Relaxed structures from a DFT study of gaseous P(SMe)3; name: tris(methanethiolato)phosphine

They can include metastable forms and fragments. An ion may have rearranged or come apart. Learned potentials proposed many of the starting structures.

The neutral form of P(SMe)3 (3 C, 9 H, 1 P and 3 S atoms, singlet), relaxed in ωB97X-D3(BJ):
16
pbc="F F F"
P 0.659 0.634 0.191
C 1.121 1.02 -2.685
S 1.252 -0.378 -1.549
H 1.793 1.835 -2.383
H 0.085 1.385 -2.731
H 1.418 0.654 -3.677
C 0.633 -0.188 3.012
S 0.995 -1.014 1.447
H 0.777 -0.933 3.807
H 1.318 0.655 3.178
H -0.408 0.163 3.032
C -1.964 -0.903 -0.36
S -1.429 0.77 0.041
H -1.669 -1.597 0.438
H -3.059 -0.879 -0.447
H -1.522 -1.224 -1.313

The cation of P(SMe)3 (3 C, 9 H, 1 P and 3 S atoms, charge +1, doublet), relaxed in ωB97X-D3(BJ):
16
pbc="F F F"
P 0.039 0.198 0.028
C 2.34 -0.806 1.608
S 2.031 0.45 0.336
H 3.394 -0.667 1.886
H 1.708 -0.636 2.488
H 2.2 -1.814 1.199
C 0.249 0.26 -2.929
S -0.533 1.24 -1.618
H -0.211 -0.733 -2.996
H 0.048 0.82 -3.853
H 1.333 0.193 -2.775
C -2.651 0.237 1.277
S -0.989 0.864 1.647
H -2.666 -0.859 1.309
H -3.285 0.636 2.081
H -3.007 0.618 0.312

The anion of P(SMe)3 (3 C, 9 H, 1 P and 3 S atoms, charge -1, doublet), relaxed in ωB97X-D3(BJ):
16
pbc="F F F"
P 1.423 0.888 -0.706
C -1.059 -0.115 -2.355
S 0.728 0.14 -2.548
H -1.278 -0.822 -1.544
H -1.423 -0.523 -3.311
H -1.569 0.833 -2.141
C 0.593 -1.845 0.571
S 2.073 -0.838 0.321
H 0.295 -2.319 -0.376
H 0.835 -2.63 1.305
H -0.23 -1.211 0.938
C -0.009 1.713 2.072
S -0.989 1.318 0.605
H 0.377 0.803 2.56
H -0.624 2.264 2.802
H 0.857 2.342 1.808

The neutral form of P(SMe)2 (2 C, 6 H, 1 P and 2 S atoms, doublet), relaxed in ωB97X-D3(BJ):
11
pbc="F F F"
P -0.319 -0.203 -0.016
C 1.013 -1.515 -2.295
S 1.526 -0.431 -0.94
H 1.92 -1.815 -2.82
H 0.517 -2.407 -1.91
H 0.353 -0.988 -2.983
C -1.108 1.455 2.29
S 0.19 1.517 1.03
H -2.094 1.407 1.827
H -0.964 0.602 2.952
H -1.032 2.378 2.865

The cation of P(SMe)2 (2 C, 6 H, 1 P and 2 S atoms, charge +1, singlet), relaxed in ωB97X-D3(BJ):
11
pbc="F F F"
P -0.871 -0.171 1.25
C 2.029 0.222 1.461
S 0.768 0.1 0.156
H 2.756 -0.568 1.28
H 1.584 0.109 2.449
H 2.498 1.2 1.366
C -1.682 -0.163 -1.729
S -2.359 -0.322 -0.063
H -0.97 -0.966 -1.921
H -2.537 -0.255 -2.398
H -1.216 0.814 -1.851

The anion of P(SMe)2 (2 C, 6 H, 1 P and 2 S atoms, charge -1, singlet), relaxed in ωB97X-D3(BJ):
11
pbc="F F F"
P -0.257 -0.114 -1.663
C -0.399 -2.388 0.438
S 0.863 -1.382 -0.391
H 0.091 -3.104 1.107
H -1.054 -1.737 1.021
H -0.997 -2.924 -0.303
C 0.464 2.416 -0.022
S -0.97 1.338 -0.298
H 1.279 1.832 0.409
H 0.795 2.846 -0.97
H 0.186 3.218 0.671
